First-principles data

formula, symmetry, system, functional, remark, barrier to splitting adsorbed O2 in RPBE [eV], transition-state energy for splitting O2 in RPBE [eV], energy of O2's fragments side by side in RPBE [eV]
alpha-MgPd3, I4/mmm, (114) surface, RPBE, "on (114), next to Mg and Pd", 0.15, -0.62, -2.15